DFT results

tetragonal LiZnPSe<sub>4</sub> (space group I-4, no. 82), keeping the LiZnPS<sub>4</sub> lattice
functional: PBEsol
nearest-neighbor distance averaged over all atoms: 2.260 Å
mean first-shell distance ⟨R⟩ for the Se site: 2.206 Å

tetragonal MnFe<sub>2</sub>CoNi<sub>8</sub> (space group P4mm, no. 99)
functional: PBE
DOS near E<sub>F</sub> (about ±0.4 eV): 0.844 states/eV per atom
DOS spin polarization near E<sub>F</sub>: -36.05 %
max. atomic spin moment m<sub>s</sub>: 3.201 μB